{"formula": "chalcopyrite CuAlSe₂", "sg": "I4̄2d", "xc": "MPB, on r2SCAN with the gap of HSE06", "least pitch of two waveguides at 1550 nm [nm]": 1580}
{"formula": "Cu₃TaSe₂S₂", "sg": "Cmm2", "xc": "MPB, on r2SCAN with the gap of HSE06", "least pitch of two waveguides at 1550 nm [nm]": 1542}
{"formula": "Sr₂ZnN₂", "sg": "I4/mmm", "xc": "MPB, on r2SCAN with the gap of HSE06", "least pitch of two waveguides at 1550 nm [nm]": 1554}
{"formula": "AgZn₂GaSe₄", "sg": "I4̄2m", "xc": "MPB, on r2SCAN with the gap of HSE06", "least pitch of two waveguides at 1550 nm [nm]": 1527}
{"formula": "InGa₂Te₃", "sg": "C2/m", "xc": "MPB, on r2SCAN with the gap of HSE06", "least pitch of two waveguides at 1550 nm [nm]": 1302}
{"formula": "Ga2GeSe", "sg": "I-42d", "case": "gap: own, wavelength: 1550, height: 310", "xc": "MPB, on r2SCAN with the gap of HSEsol", "least pitch of two waveguides at 1550 nm [nm]": 993}
{"formula": "MgAl₂SiN₄", "sg": "I4̄2m", "xc": "MPB, on r2SCAN with the gap of HSE06", "least pitch of two waveguides at 1550 nm [nm]": 2440}
{"formula": "ordered Hg₀.₅Zn₀.₅S", "sg": "R3m", "xc": "MPB, on r2SCAN with the gap of HSE06", "least pitch of two waveguides at 1550 nm [nm]": 1503}
{"formula": "HgCd3Te4", "sg": "I-42m", "xc": "MPB, on r2SCAN with the gap of HSE06", "least pitch of two waveguides at 1550 nm [nm]": 1259}
{"formula": "wurtzite MgSe", "sg": "P6₃mc", "xc": "MPB, on r2SCAN+rVV10 with the gap of HSE06", "least pitch of two waveguides at 1550 nm [nm]": 2250}
{"formula": "CuAl3As2Se2", "sg": "P-4m2", "xc": "MPB, on r2SCAN with the gap of HSE06", "least pitch of two waveguides at 1550 nm [nm]": 1443}
{"formula": "ScInTe₃", "sg": "R3m", "xc": "MPB, on r2SCAN+rVV10 with the gap of HSE06", "least pitch of two waveguides at 1550 nm [nm]": 1109}
{"formula": "AgInSeS", "sg": "I2₁2₁2₁", "xc": "MPB, on r2SCAN+rVV10 with the gap of HSE06", "least pitch of two waveguides at 1550 nm [nm]": 1466}
{"formula": "Cd2Zn2TeSe3", "sg": "C2", "xc": "MPB, on r2SCAN with the gap of HSE06", "least pitch of two waveguides at 1550 nm [nm]": 1538}